Calculations on FeB-type titanium monosilicide [#62] (+3% (010) biaxial strain) with PBEsol yield a cell volume per atom of 15.1 A^3/atom.